| crystal | system | method | remark | proportion of the band due to the named motion [%] |
|---|---|---|---|---|
| amorphous SiO2 surface with 4.1 OH groups per nm² | band of the bend of OH bonded to Si (the lower in wavenumber of 2 such; one mode per cell) at the reacting site after the step O-H* + O-SiMe2(NMe2)* → (O)2SiMe2* + HNMe2 (earlier: SiMe2(NMe2)2 binds at O-H and loses NMe2 as HNMe2), simulation cell of 1.5 nm² | r2SCAN+rVV10 | one small patch, and a learned potential made the glass; the product may have lower forms | 58 |
| NH2/NH-terminated β-Si3N4(0001) (6.0 NH2 nm⁻², 6.0 NH nm⁻²) | band of the rock of NH2 bonded to Si (mixed with the rock of CH2 bonded to C and N; rock of CH3 bonded to C; the 3rd highest in wavenumber of 3 such; one mode per cell) at the reacting site after the step N-H* + Hf(NEtMe)4 → N-Hf(NEtMe)3* + HNEtMe, simulation cell of 1.5 nm² | r2SCAN+rVV10 | the product may have lower forms | 43 |
| Si(100)-(2×1):H with one H bonded to each Si of every dimer | band of the wag of CH2 bonded to C and N (mixed with the umbrella of CH3 bonded to C; one mode per cell) at the reacting site after the step Si-H* + Hf(NEtMe)4 → Si-NEtMe* + HfH(NEtMe)3, simulation cell of 1.2 nm² | r2SCAN+rVV10 | the product may have lower forms | 49 |
| hydroxylated (0001) surface of α-Al2O3 at a bridging OH coverage of 15.3 nm⁻² | band of the rock of SiH3 bonded to O (mixed with the bend of OH bonded to two Al; the higher in wavenumber of 2 such; one mode per cell) at the reacting site after the step O-H* + SiH3(NSi2H6) → O-SiH3* + disilazane, simulation cell of 1.4 nm² | r2SCAN+rVV10 | the product may have lower forms | 73 |
| hydroxylated monoclinic HfO2(-111) slab carrying 2.3 bridging and 2.3 terminal OH groups per square nanometer | band of the bend of OH bonded to two Hf (mixed with the Hf-O stretch of OH bonded to two Hf; the 4th highest in wavenumber of 5 such; one mode per cell) at the reacting site before the step O-H* + O-HfCl3* → (O)2HfCl2* + HCl (earlier: HfCl4 binds at O-H and loses Cl as HCl), simulation cell of 1.3 nm² | r2SCAN+rVV10 | less sure, as it couples to atoms that were held | 50 |